Task: estimate the r2SCAN meta-GGA result for a Ga atom (neighbours O at 1.88, 1.95, 1.99 and 1.99 Å; H at 1.68 Å; nearest metal Ga at 2.80 Å; 1.68 Å from the defect) at an O vacancy holding one H (charge -1; as H on metal; the missing O was bonded to 1 In, 1 Ga and 2 Zn; nearest metals Ga at 1.9 Å, In at 2.2 Å, Zn at 2.2 Å, Zn at 2.7 Å and Zn at 3.6 Å) in non-crystalline InGaZnO4 formed by cooling at 270 kelvin per picosecond (remark: not checked against measurements; a learned potential made the glass; it may ionize in a larger cell; metals trap two of the electrons, and in HSE06 such forms are almost never as stable as charge +1; without the cell's charged background, about 0.2 eV higher per unit of positive charge; with the core hole its sign may differ).
Answer: initial-state chemical shift of the Ga 1s binding energy from its mean in the defect-free film 0.07 eV and initial-state chemical shift of the Ga 1s XPS binding energy from the same atom's defect-free value 0.19 eV

Task: estimate the HSE06-D3(BJ)//r²SCAN+rVV10 with a ωB97M-V cluster correction result for the etch step (*O)Si(OH)3 + H2O(g) → *OH + Si(OH)4(g) (H2O breaking the last Si-O back bond; once the site has reacted with 2 H2O) on α-cristobalite SiO2(101) with 4.9 single silanols per nm² (1.63 nm² cell) (remark: not checked against measurements).
Answer: energy change on adsorption of the intact reactant (negative if bound) -0.75 eV, overall reaction energy (isolated reactants to isolated products) 0.79 eV, reaction energy ΔE_r (free reactants to adsorbed products, desorption excluded) -0.31 eV and desorption energy E_des of the volatile product 1.10 eV